Computed values

hybrid DFT (HSE06) predicts that P on Si's site with added H near the interface of nitrided SiO2 on the polar faces of 4H-SiC (d = 3.3 Å into 4H-SiC, interface 1, 4H-SiC (0001) (Si face)/nitrided SiO<sub>2</sub>) (remark: one site in one model; this method missed its lab check) has an isotropic P-31 hyperfine coupling of the atom with the most spin (charge state +1) of 807.6 MHz.